Formula & Symmetry & System & Method & IP [eV] \\
\hline
Cd2PI (11-20) surface & R3m & thickness t = 8.7 Å & DFT-PBEsol & 5.34 \\
hexagonal diamond elemental silicon (11-20) surface & P6_3/mmc & 7.7 Å film with H-terminated surfaces & HSE06@PBE & 5.29 \\
GeSb2Se4 (11-20) surface & R-3m & thickness t = 7.6 Å & DFT-r2SCAN & 4.96 \\
Ge3Si & C2/m & (100) surface, 19.5 Å film, hydrogen-capped & DFT (LDA) & 4.47 \\